Computed values

Crystal & Symmetry & System & Theory & Remark & Result \\
\hline
CaTiO3 in the perovskite structure with 6 Sr and 6 Zr substituting for Ca and Ti, respectively, per 8 f.u. & - & one special quasirandom structure, stress-free, space group P1 & r²SCAN+rVV10 & not checked against measurements & calculated band gap 3.53 eV \\
the reaction Rh(CH2CHCH2)(CO)2* → Rh(CO)2* + CH2CHCH2* on Al/Rh-terminated RhAl(110) precovered with 2.0 CH3CH(CH2)CH3 per nm² & - & 1.01 nm² cell & harmonic transition-state theory on optB88-vdW//rev-vdW-DF2 & the same calculation in rev-vdW-DF2 missed its lab check on clean surfaces' barriers; the layer rearranges into a higher form than its reference, and a lower one may exist; may be too fast, as any rise to the separated fragments isn't counted & log10 of the forward rate constant in s⁻¹ (200 °C) 8.1; log10 of the forward rate constant in s⁻¹ (300 °C) 9.0; log10 of the forward rate constant in s⁻¹ (400 °C) 9.7; log10 of the reaction probability per collision from the gas (300 °C, if the layer doesn't block it) 0.0 \\
elementary step AlCl3(ads) → AlCl2(ads) + Cl(ads) on NiAl(110) terminated by both Al and Ni, at a 1-dimethylamino-2-propoxide precoverage of 2.4 nm⁻² & - & 1.64 nm² cell, dmap: 1-dimethylamino-2-propoxide & rev-vdW-DF2 & this method missed its lab check on clean surfaces' barriers; the layer has a lower arrangement that the search missed; the saddle has no imaginary mode on a rigid slab; the layer rearranges into a higher form than its reference, and a lower one may exist & activation barrier from the adsorbed reactant 0.07 eV \\
amorphous phase of Ta48Si12C40 & - & liquid-quenched & r²SCAN on PBEsol geometries & some light atoms bonded to each other; a learned potential made the glass & density of states at the Fermi level 0.32 states/(eV atom) \\
HfZrO4 & Pc & Y on Zr's site next to interstitial H, net spin 0 μB at charge 0 and 1 μB at charge -1 & HISS & one charge is never the lowest (negative U); from an extrapolated curve; such values missed their lab check & relaxation energy (charge -1, from the geometry of charge 0) 1.00 eV; Huang Rhys factor (charge -1, from the geometry of charge 0) 18 \\
gas-phase abstraction Co(N,N,N',N'-tetramethylethylenediamine)Cl2 + CH3 → Co(CH3N(CH2)CH2CH2N(CH3)CH3)Cl2 + CH4 & - & tmeda: tetramethylethylenediamine & ωB97X-D3(BJ) & - & C-H distance (new bond in the second product) 1.10 Å; C-H Mayer bond order (new bond in the second product) 1.00; Hirshfeld charge on the C in the second product -0.17 e \\
a Ge dangling bond (backed by two Si and one Ge) with N in place of the Ge near the interface of SiO2 on relaxed Si0.25Ge0.75(001) & - & 1.4 Å into the Si0.25Ge0.75 from interface 1 & HSE06 & one site in one model; this method missed its lab check & isotropic Ge-73 hyperfine coupling of the atom with the most spin (charge state -1) -336.6 MHz \\
CuO in its bulk form & P21/c & etch reaction CuO(s) + 2 HCl(g) + 2 PMe3(g) → CuCl2(PMe3)2(g) + H2O(g) & RPBE//r²SCAN+rVV10 & only r2SCAN+rVV10 has a lab check's verdict; r2SCAN+rVV10 distorts this crystal's cell & overall reaction energy per atom removed -2.38 eV \\
a-Ga-Zn-O (cation ratio Ga:Zn = 5:1) & - & Ga atom (bonded to 4 O; 3.06 Å from the defect) at interstitial H (charge -1; as H on metal; nearest metals Ga at 1.5 Å, Ga at 2.4 Å, Ga at 2.6 Å, Ga at 3.0 Å and Ga at 3.1 Å) & r2SCAN & such values missed their lab check; a learned potential made the glass; usually not the lowest form at this charge & quadrupole coupling C_Q of ⁷¹Ga -18.7 MHz; field-gradient asymmetry η 0.75 \\
α-cristobalite SiO2(101) surface with 4.9 single silanol groups per nm² & - & band of the Si-O stretch of OH bonded to Hf and Si (one mode per cell) at the reacting site after the step O-HfBr3* + H → O-HfBr2* + HBr (earlier: HfBr4 binds at O-H and loses Br as HBr), in-plane cell area of 1.6 nm² & PBEsol & such values missed their lab check in r2SCAN+rVV10; the product may have lower forms; less sure, as it couples to atoms that were held & harmonic wavenumber 783 cm-1 \\
(0001)-oriented ruthenium with 1.3 × 10¹⁴ fluorine atoms/cm² added to its bare surface & - & recoil ejection of F from the surface, topmost F, bonded to 3 Ru atoms of the slab, initial velocity along the outward normal, 0.76 nm² supercell, T = 0 K & r²SCAN molecular dynamics & not checked against measurements & outward kinetic energy left to the F once it has escaped (estimated after a recoil of 6.144 eV) 1.95 eV \\
a-Ga-Zn-O (cation ratio Ga:Zn = 2:1) & - & Ga atom (bonded to 4 O; 3.65 Å from the defect) at an O vacancy (charge +2; the missing O was bonded to 2 Ga and 2 Zn; nearest metals Ga at 2.1 Å, Ga at 2.3 Å, Zn at 2.4 Å, Zn at 2.7 Å and Ga at 3.6 Å) & LAK on r²SCAN geometries & such values missed their lab check; a learned potential made the glass & quadrupole coupling C_Q of ⁷¹Ga 14.5 MHz \\